r²SCAN+rVV10 predicts that the reaction HfCp(NMe2)3 → Hf(C5H5)(NMe2)2* + NMe2* (HfCp(NMe2)3 = (cyclopentadienyl)tris(dimethylamido)hafnium) at a full inhibitor layer of trimethylamine (bound by NMe3 → C3H8N* + ½ H2; 3.2 per nm²) on bare Ru(0001) surface (A = 1.57 nm² per cell) (remark: not checked against measurements; a product has no bond to the surface, and might desorb; other bonds change too; the inhibitors move aside, over an unknown barrier) has an energy of the adsorbed products relative to the separated reactants of 0.79 eV.
optB88-vdW//r²SCAN+rVV10 predicts that the reaction MoCl5 → MoCl4* + Cl* at a full inhibitor layer of HCOOH (bound by HCOOH → CHO2* + ½ H2; 7.2 per nm²), less one molecule per cell, on bare Mo(110) (1.54 nm² cell) (remark: not checked against measurements; a product has no bond to the surface, and might desorb; the inhibitors move aside, over an unknown barrier) has an energy of the adsorbed products relative to the separated reactants of -1.71 eV.